DFT results

Crystal; Case; Theory; Remark; per-cell infrared absorption intensity for light polarized normal to the surface [km/mol]
hydroxylated (101) face of α-cristobalite SiO2 with 4.9 OH nm⁻² present as single silanols; "band of the C-C stretch of CH3 bonded to C (mixed with the rock of CH3 bonded to C; skeletal bend at C bonded to three C and N; the highest in wavenumber of 3 such; 4 modes per cell) at the reacting site after the step O-H* + Mo(NtBu)2(NMe2)2 → O-Mo(NtBu)2(NMe2)* + HNMe2, cell area 1.6 nm²"; r2SCAN+rVV10; "not checked against measurements; the product may have lower forms"; 16